Calculated properties

HfO$_{2}$ (Pca2$_{1}$, No. 29), Sr-on-Hf substitution complexed with H at an interstitial site, charge 0, spin 1/2, about C1 symmetry, nucleus: Sr with 7 O at 2.32 to 2.49 Å and 1 H at 2.41 Å, part of the defect, 2.32 Å from the atom with the most spin by DD-PBE0 on HSE06 geometries (remark: this charge is never the stable one; the electron may be partly the host's own; the isotropic part lacks core polarization) → isotropic ⁸⁷Sr hyperfine coupling constant -20.1 MHz, axial part (A∥ − A$_{iso}$)/2 of the ⁸⁷Sr hyperfine interaction -7.15 MHz